Formula & Space group & Functional & Heat of formation [eV/atom] \\
\hline
Sr$_2$RuNbO$_6$ & No. 12 & SevenNet-0 (machine-learned potential) & -2.39 \\